Calculated properties

Co (P6₃/mmc), ledge along [-12-10] on the (10-10)-oriented surface, unreconstructed, terrace ending in a close pair of planes, one layer high, from the vicinal (30-31) surface with terraces 11.9 Å wide, second lowest-energy edge termination in PBEsol, whose least coordinated atom is Co with 6 neighbours, mean over the Co atoms with 8 neighbours within 2.92 Å
functional: GGA-PBEsol
outward displacement from the bulk position normal to the vicinal surface: -0.07 Å
average bond length change relative to bulk: -1.3 %
centre of the occupied d band (ε_d − E_F): -2.06 eV
atomic magnetic moment: 1.77 μ_B

WSi₂, ledge along [001] on the (110)-oriented surface, C11b structure, unreconstructed, one layer high, from the vicinal (320) surface with terraces 11.3 Å wide, mean over the Si atoms with 6 neighbours within 3.13 Å
functional: GGA-PBEsol
outward displacement from the bulk position normal to the vicinal surface: 0.02 Å
average bond length change relative to bulk: -0.1 %

TiN (Fm-3m), open step edge running parallel to [11-2] on Ti-terminated (111) terraces, unreconstructed, one layer high, from the vicinal (153) surface with terraces 4.5 Å wide, lowest-energy edge termination in PBEsol at midway chemical potentials, whose least coordinated atom is Ti with 3 neighbours, with 1 more N atom per period than the crystal and its terraces would have, for the N atom with 4 neighbours within 2.53 Å
functional: GGA-PBEsol
outward displacement from the bulk position normal to the vicinal surface: -0.02 Å
average bond length change relative to bulk: -3.5 %

Ir (Fm-3m), ledge along [1-12] on the (110)-oriented surface, unreconstructed, one layer high, from the vicinal (5 3 -1) surface with terraces 4.4 Å wide, for the Ir atom with 11 neighbours within 3.25 Å
functional: GGA-PBEsol
outward displacement from the bulk position normal to the vicinal surface: 0.02 Å
average bond length change relative to bulk: -0.5 %
centre of the occupied d band (ε_d − E_F): -3.67 eV

MoP(10-10) surface (P-6m2), WC-type structure, 16.8 Å slab, relaxed in the 1×1 cell, cut between atomic planes 1.87 Å apart, with P outermost on one side and Mo on the other, on the side cut with Mo outermost, for the outermost P atom
functional: r2SCAN meta-GGA
remark: r2SCAN probably overstates the clean faces' magnetism
atomic displacement along the outward surface normal from the bulk-truncated position: 0.87 Å
lateral atomic relaxation from the bulk-truncated position: 1.59 Å
Bader charge: -0.71 e
nearest P–Mo separation: 2.447 Å
atomic magnetic moment: 0.01 μ_B

TiSrO₃(111) surface (Pm-3m), cubic perovskite structure, 15.8 Å slab, relaxed in the 1×1 cell, a cut that shares one atomic plane's atoms between the two sides, with O outermost on one side and Sr and O on the other, on the side cut with Sr and O outermost, for the outermost O atom
functional: r2SCAN meta-GGA
remark: in r2SCAN the structure is unstable, or nearly so, even before it's strained; may depend on the slab's thickness
atomic displacement along the outward surface normal from the bulk-truncated position: 0.23 Å
lateral atomic relaxation from the bulk-truncated position: 0.85 Å
Bader charge: -1.25 e
nearest O–Ti separation: 1.767 Å

Ta (Im-3m), kink in a step parallel to the [1-11] direction on the (110) facet, unreconstructed, from the vicinal (11 7 -2) surface with kinks 7.6 Å apart and terraces 9.0 Å wide, for the Ta atom with 8 neighbours within 3.41 Å
functional: GGA-PBEsol
outward displacement from the bulk position normal to the vicinal surface: -0.19 Å
average bond length change relative to bulk: -3.0 %
centre of the occupied d band (ε_d − E_F): -1.57 eV

RuAl (Pm-3m), kink in the step along [1-11] on the (110) surface, unreconstructed, from the vicinal (10 7 -2) surface with kinks 12.0 Å apart and terraces 8.9 Å wide, the sort of kink that has 0.5 more Al atoms than the crystal and its terraces would have, for the Al atom with 7 neighbours within 3.09 Å
functional: GGA-PBEsol
outward displacement from the bulk position normal to the vicinal surface: -0.15 Å
average bond length change relative to bulk: -2.7 %